Computed values

TiP-type ZrAs, input structure in space group P63/mmc by DFT (PBE) => average DOS within approximately ±0.2 eV of the Fermi level 0.326 states/eV per atom
WMoP2I2 [P-6m2, hexagonal] by DFT (PBE) => average DOS within approximately ±0.2 eV of the Fermi level 0.700 states/eV per atom
gallium antimonide (GaSb), sheet by DFT-LDA (remark: doubtful) => average DOS within approximately ±0.2 eV of the Fermi level 0.125 states/eV per atom
tin germanide (SnGe) [F-43m, cubic] by revPBE (remark: doubtful) => average DOS within approximately ±0.2 eV of the Fermi level 0.057 states/eV per atom
lanthanum iridium silicide (LaIrSi3) [I4mm, tetragonal] by DFT (PBEsol) => average DOS within approximately ±0.2 eV of the Fermi level 0.323 states/eV per atom
zirconium titanium tantalum silicide (ZrTiTa2Si4) [Pmm2, orthorhombic], with the lattice vectors of ZrTiV2Si4 by AM05 => average DOS within approximately ±0.2 eV of the Fermi level 0.472 states/eV per atom
niobium carbide (NbC) [Fm-3m, cubic], with the lattice vectors of VC by r2SCAN meta-GGA => average DOS within approximately ±0.2 eV of the Fermi level 0.275 states/eV per atom, mean carrier speed at the Fermi energy 10.01 10⁵ m/s, GH 348.1 GPa, VRH Young's modulus 901.9 GPa, elastic constant C11 1613 GPa, elastic constant C12 295.8 GPa; vs measured: unstrained NbC (B1, Fm-3m): shear modulus 188 GPa (300 K); unstrained NbC (cubic, Fm-3m): Young's modulus 500 GPa (300 to 700 K)
Ag2F [P-3m1] by r2SCAN+rVV10 => average DOS within approximately ±0.2 eV of the Fermi level 0.111 states/eV per atom
Ni-Cu-Al compound NiCuAl2 [Imm2, orthorhombic], uniaxial [001] strain of +1%, laterally clamped by DFT (PBEsol) => average DOS within approximately ±0.2 eV of the Fermi level 0.381 states/eV per atom, mean carrier speed at the Fermi energy 6.690 10⁵ m/s, ΔE vs. the undeformed cell 0.483 meV/atom
rubidium copper vanadium nitride (RbCuVN2) [P-4m2, tetragonal] by DFT (PBEsol) => average DOS within approximately ±0.2 eV of the Fermi level 0.395 states/eV per atom, spin polarisation in the vicinity of the Fermi level 52.30 %, largest local spin magnetic moment μ_spin 0.855 μ_B
WMoIrCoCu4 [Amm2, orthorhombic], +0.5% (001) biaxial strain by r2SCAN meta-GGA => average DOS within approximately ±0.2 eV of the Fermi level 0.871 states/eV per atom, ΔE vs. the undeformed cell 0.587 meV/atom, average in-plane normal stress (+ tensile, − compressive) 1.579 GPa
titanium platinum iridium silicide (TiPt2IrSi4) [Pm, monoclinic] by DFT (PBEsol) (remark: doubtful) => average DOS within approximately ±0.2 eV of the Fermi level 0.356 states/eV per atom